First-principles data

| Compound | Space group | Case | Method | Energy of substitution [eV] |
|---|---|---|---|---|
| NaHgPO₄ | Cmcm | point defect As_{O} (site 2 of 2), on 1 of 16 sublattice sites | SevenNet-l3i5 (machine-learned potential) | 4.25 |
| Cr3Ge | Pm-3n | Pt substituting for Ge, 1 in 8 | TM | 0.98 |